Computed values

We ran PBEsol on HSE06 geometries on Ge on Al's site next to Ti on Al's site in wurtzite AlN [P63mc] (charge -1, spin 1/2, about Cs symmetry) and found that its net spin magnetization summed over all Al sites is 0.09 electrons, its net spin magnetization summed over all Ge sites is 0.06 electrons, its net spin magnetization summed over all N sites is 0.13 electrons and its net spin magnetization summed over all Ti sites is 0.73 electrons.